First-principles data

With r²SCAN+rVV10 with HSE06 band edges, we obtain for Im-3m Cr(110) on C2/m As2Te3(001) (remark: this method failed a lab check: a barrier's change between two metals on one substrate) an electron barrier of -0.110 eV and a hole barrier of 0.775 eV.
Calculations on rhombohedral indium fluoride (01-12) covered by cubic vanadium dihydride (111), fit 2 with r²SCAN+rVV10 with HSE06 band edges (remark: this method failed a lab check: a barrier's change between two metals on one substrate) yield an electron barrier of 1.50 eV and a hole barrier of 4.94 eV.
With r²SCAN+rVV10 with HSE06 band edges, we obtain for orthorhombic Cs2P3 (001) covered by orthorhombic Cu3Al (100) (remark: this method failed a lab check: a barrier's change between two metals on one substrate) an electron barrier of 1.33 eV and a hole barrier of 0.0603 eV.
Calculations on rhombohedral indium fluoride (0001) covered by hexagonal chromium aluminum carbide (0001) with r²SCAN+rVV10 with HSE06 band edges (remark: this method failed a lab check: a barrier's change between two metals on one substrate) yield an electron barrier of 0.521 eV and a hole barrier of 5.92 eV.
With r²SCAN+rVV10 with HSE06 band edges, we obtain for zirconium triselenide monolayer contacted by tungsten (111) (remark: the sheet didn't stay whole; this method failed a lab check: a barrier's change between two contacts, against spectra) an electron barrier of 0.230 eV and a hole barrier of 0.994 eV.
With r²SCAN+rVV10 with HSE06 band edges, we obtain for trigonal BaMg2As2 (0001) covered by tetragonal ditantalum boride (101) (remark: this method failed a lab check: a barrier's change between two metals on one substrate) an electron barrier of 0.175 eV and a hole barrier of 1.40 eV.
With r²SCAN+rVV10 with HSE06 band edges, we obtain for rhombohedral NaErS2 (10-14) covered by hexagonal LaZn5 (10-10) (remark: this method failed a lab check: a barrier's change between two metals on one substrate; 4f levels left out) an electron barrier of 0.670 eV and a hole barrier of 2.47 eV.
Calculations on monoclinic arsenic triselenide (010) covered by tetragonal molybdenum disilicide (101), fit 2 with r²SCAN+rVV10 with HSE06 band edges (remark: this method failed a lab check: a barrier's change between two metals on one substrate) yield an electron barrier of 1.13 eV and a hole barrier of 0.831 eV.